Simulation summary

Na2CeNpBr8 in P-1 | r²SCAN+U | absolute local spin moment on Ce including SOC: 1.00 Bohr magnetons | absolute local spin moment on Np including SOC: 3.63 Bohr magnetons | total spin magnetic moment with spin-orbit coupling: 4.87 μB per formula unit
Hg₂PuF₈ in C2 | r2SCAN | absolute local spin moment on Pu including SOC: 3.36 Bohr magnetons | total spin magnetic moment with spin-orbit coupling: 3.85 μB per formula unit
CuReCl₆ in C2/m | r²SCAN+rVV10 | absolute local spin moment on Cu including SOC: 0.44 Bohr magnetons | absolute local spin moment on Re including SOC: 1.62 Bohr magnetons | total spin magnetic moment with spin-orbit coupling: 1.94 μB per formula unit
CrPd3Au2 in Cmmm | r2SCAN | absolute local spin moment on Cr including SOC: 3.53 Bohr magnetons
Nb₂MoTe₂Se₄ in R3m | r²SCAN+rVV10 | absolute local spin moment on Nb including SOC: 0.53 Bohr magnetons | total spin magnetic moment with spin-orbit coupling: 1.70 μB per formula unit
Mg3FePt4 in P4/mmm | r2SCAN | absolute local spin moment on Fe including SOC: 3.41 Bohr magnetons
UFe₂B₆ in Immm | r2SCAN | absolute local spin moment on U including SOC: 1.59 Bohr magnetons | absolute local spin moment on Fe including SOC: 1.48 Bohr magnetons
MnPt₂Cu₆ in C2/m | r2SCAN | absolute local spin moment on Mn including SOC: 3.87 Bohr magnetons
K₃UI₂Br₆ in C2/m | r²SCAN+U | absolute local spin moment on U including SOC: 1.22 Bohr magnetons | total spin magnetic moment with spin-orbit coupling: 0.95 μB per formula unit
CrMnIr₄Ga₂ in P4/mmm | r2SCAN | absolute local spin moment on Cr including SOC: 2.52 Bohr magnetons | absolute local spin moment on Mn including SOC: 3.81 Bohr magnetons | absolute local spin moment on Ir including SOC: 0.22 Bohr magnetons | total spin magnetic moment with spin-orbit coupling: 5.99 μB per formula unit
CoPd₄Pt in C2/m | r2SCAN | absolute local spin moment on Co including SOC: 2.36 Bohr magnetons | absolute local spin moment on Pd including SOC: 0.28 Bohr magnetons | absolute local spin moment on Pt including SOC: 0.35 Bohr magnetons | total spin magnetic moment with spin-orbit coupling: 3.68 μB per formula unit
Pb(VO)₂(PO₄)₂ in P2₁/c | r²SCAN+U | absolute local spin moment on V including SOC: 0.72 Bohr magnetons
VSbTe₄ in C2/m | r²SCAN+rVV10 | absolute local spin moment on V including SOC: 1.79 Bohr magnetons | total spin magnetic moment with spin-orbit coupling: 1.53 μB per formula unit
AmI₂·2H₂O in C2/c | r2SCAN | absolute local spin moment on Am including SOC: 6.32 Bohr magnetons | total spin magnetic moment with spin-orbit coupling: 6.87 μB per formula unit
MnZnSb in P2₁/m | r2SCAN | absolute local spin moment on Mn including SOC: 3.66 Bohr magnetons
Nb2WO6 in P42/mnm | r²SCAN+U | absolute local spin moment on Nb including SOC: 0.26 Bohr magnetons | absolute local spin moment on W including SOC: 1.28 Bohr magnetons
RbCaNpCl₆ in P3̄1c | r²SCAN+rVV10 | absolute local spin moment on Np including SOC: 3.56 Bohr magnetons | total spin magnetic moment with spin-orbit coupling: 3.88 μB per formula unit
Ca₂MgIr₃ in P6₃/mmc | r2SCAN | absolute local spin moment on Ir including SOC: 0.00 Bohr magnetons | total spin magnetic moment with spin-orbit coupling: 0.00 μB per formula unit
HfMnFe in Imma | r2SCAN | absolute local spin moment on Hf including SOC: 0.62 Bohr magnetons | absolute local spin moment on Mn including SOC: 2.55 Bohr magnetons | absolute local spin moment on Fe including SOC: 2.06 Bohr magnetons | total spin magnetic moment with spin-orbit coupling: 3.38 μB per formula unit
WCr₂Al in Imm2 | r2SCAN | absolute local spin moment on W including SOC: 0.71 Bohr magnetons
CsCl-type UBi | r²SCAN+rVV10 | absolute local spin moment on U including SOC: 2.67 Bohr magnetons | absolute local spin moment on Bi including SOC: 0.19 Bohr magnetons | total spin magnetic moment with spin-orbit coupling: 3.04 μB per formula unit
Rb₂CrNpSe₄ in P2/m | r²SCAN+rVV10 | absolute local spin moment on Cr including SOC: 3.24 Bohr magnetons | absolute local spin moment on Np including SOC: 3.42 Bohr magnetons | total spin magnetic moment with spin-orbit coupling: 6.87 μB per formula unit
AgRhIrO₆ in P3̄1c | r2SCAN | absolute local spin moment on Rh including SOC: 0.40 Bohr magnetons | absolute local spin moment on Ir including SOC: 0.48 Bohr magnetons
CaCoOsO₆ in P312 | r²SCAN+U | absolute local spin moment on Os including SOC: 0.35 Bohr magnetons
CrNiPt₃ in Cmcm | r2SCAN | absolute local spin moment on Cr including SOC: 2.82 Bohr magnetons | absolute local spin moment on Ni including SOC: 0.85 Bohr magnetons
WMnP in P21/m | r2SCAN | absolute local spin moment on W including SOC: 0.20 Bohr magnetons
Hf₃NiCu₂ in Cmmm | r2SCAN | absolute local spin moment on Hf including SOC: 0.15 Bohr magnetons | total spin magnetic moment with spin-orbit coupling: 0.95 μB per formula unit
CuSnTeO₆ in C2/c | r²SCAN+U | absolute local spin moment on Cu including SOC: 0.76 Bohr magnetons
Cs₃TlPu₂Cl₉ in C2/m | r²SCAN+rVV10 | absolute local spin moment on Pu including SOC: 4.88 Bohr magnetons | total spin magnetic moment with spin-orbit coupling: 10.71 μB per formula unit
CsRb2CeI8 in P2/m | r²SCAN+rVV10 | absolute local spin moment on Ce including SOC: 0.27 Bohr magnetons | total spin magnetic moment with spin-orbit coupling: 0.19 μB per formula unit
Ce₃Sn in Pm3̄m | r2SCAN | absolute local spin moment on Ce including SOC: 1.35 Bohr magnetons | total spin magnetic moment with spin-orbit coupling: 4.93 μB per formula unit
Sc2HfCo2 in Cmmm | r2SCAN | absolute local spin moment on Sc including SOC: 0.20 Bohr magnetons | absolute local spin moment on Hf including SOC: 0.21 Bohr magnetons | absolute local spin moment on Co including SOC: 1.28 Bohr magnetons